DFT results

When the SnAuScS2Se (010) surface [Cmcm, #63] (d_slab = 21.0 Å) is calculated with r²SCAN+SOC, the ionization energy is 4.93 eV.

We ran EAM (force field) on Ni5Pd2Fe [I4/mmm, #139] and found that its lowest zone-center optical phonon frequency (negative if imaginary) is 113.9 cm-1.